Calculated properties

Compound; System; Method; Remark; Lowest segregation energy, referenced to an interstitial site in bulk Rh (negative values favour segregation) [eV]
N solute at the Σ5(310)[001] STGB in fcc Rh; one impurity atom per 0.91 nm²; RPBE; the same calculation in r2SCAN missed its lab check; -1.18